compound	space group	case	functional	unpaired electrons (charge -2)	unpaired electrons (charge -3)
Y2WO6	P212121	Y vacancy, site 4a at 0.02 0.1 0.47	r2SCAN with HSE06 band edges	1	0.00